Simulation summary

With r2SCAN on r2SCAN+rVV10 geometries, we obtain for a free-standing Hf$_{0.5}$Zr$_{0.5}$O$_2$ slab (parent phase: polar orthorhombic Pca21, orientation: (011), cation layers: 8) (3 HCl adsorbed for every 37 Å² of each face, alternately stacked Hf and Zr planes, polar direction parallel to c) (remark: not checked against measurements) an energy of the crystal that it was cut from relative to the bulk monoclinic (P21/c) phase of 54.6 meV per cation.

Calculations on a free-standing ZrO$_2$ slab (parent phase: polar orthorhombic Pca21, orientation: (111), cation layers: 2) ([001] polar axis, 1×2 in-plane cell, O²⁻ excess on the positive side and deficit on the negative side of 1 each per 92 Å² cell, sides defined by the as-cut polarization) with HSE06 on r2SCAN+rVV10 geometries (remark: not checked against measurements) yield an energy of the crystal that it was cut from relative to the bulk monoclinic (P21/c) phase of 62.7 meV per cation.

Calculations on a free-standing HfO$_2$ slab (parent phase: polar orthorhombic Pca21, orientation: (001), cation layers: 6) (polar axis [001], 3 H$_2$O added to each side of the 26 Å² surface cell, positive and negative refer to the as-cut polarization) with one-shot HSE06 on r2SCAN+rVV10 orbitals and geometries (remark: not checked against measurements) yield an energy of the crystal that it was cut from relative to the bulk monoclinic (P21/c) phase of 71.9 meV per cation.